Within revPBE, w-boron nitride (-1.2% uniaxial strain along [1-100]) is found to have a hole effective mass m$_h$* harmonically averaged over directions of 0.692 m_e, an energy difference ΔE with respect to the unstrained lattice of 2.506 meV per atom and a stress along the uniaxial loading direction (positive for tension) of -11.04 GPa. Na$_3$H$_6$TaO$_7$ (R3) (+2.4% biaxial strain in the (0001) plane) was studied in DFT (PBEsol) (remark: doubtful), where its hole effective mass m$_h$* harmonically averaged over directions equals 5.316 m_e. Within DFT (PBEsol), 21R-silicon carbide (+1.6% biaxial strain in the (0001) plane, other dimensions held) is found to have a hole effective mass m$_h$* harmonically averaged over directions of 0.501 m_e, an energy difference ΔE with respect to the unstrained lattice of 9.597 meV per atom and an average of the two in-plane principal stresses (tension taken as positive) of 9.049 GPa. In the lab, unstrained SiC (alpha, wurtzite, P63mc) shows a hole mass of 1 m_e (300 K). SnSi$_4$C$_5$ (R3m) was studied in DFT (PBE), where its hole effective mass m$_h$* harmonically averaged over directions equals 0.578 m_e. Within DFT (PBEsol), an isolated sheet of GaInS$_2$ (remark: doubtful) is found to have a hole effective mass m$_h$* harmonically averaged over directions of 4.703 m_e. TiSi$_2$O$_6$ (C2) (+2% biaxial strain in the (100) plane) was studied in r2SCAN meta-GGA, where its hole effective mass m$_h$* harmonically averaged over directions equals 2.575 m_e. In2GaAlS6 (Cm) was studied in PBE+D3(BJ) (remark: doubtful), where its hole effective mass m$_h$* harmonically averaged over directions equals 1.081 m_e. Li2GeMoO6 (R-3) was studied in DFT-LDA, where its hole effective mass m$_h$* harmonically averaged over directions equals 1.914 m_e. Within DFT (PBEsol), orthorhombic tridymite (silica) (C222$_1$) (remark: doubtful) is found to have a hole effective mass m$_h$* harmonically averaged over directions of 2.424 m_e. Within DFT-LDA, CdIn2Te4 (I-4) (on the lattice of CdGa2Te4) is found to have a hole effective mass m$_h$* harmonically averaged over directions of 0.128 m_e. Within DFT (PBE), Pt$_2$RbCs$_3$Cl$_{12}$ (P$\bar{4}$m2) (+4.5% shear strain between [001] and [100]) (remark: doubtful) is found to have a hole effective mass m$_h$* harmonically averaged over directions of 3.644 m_e. GaIn$_2$P$_3$ (P3m1) (+0.75% uniaxial strain along [0001]) was studied in DFT (PBEsol), where its hole effective mass m$_h$* harmonically averaged over directions equals 0.135 m_e, its energy difference ΔE with respect to the unstrained lattice equals 0.506 meV per atom and its stress along the uniaxial loading direction (positive for tension) equals 0.914 GPa.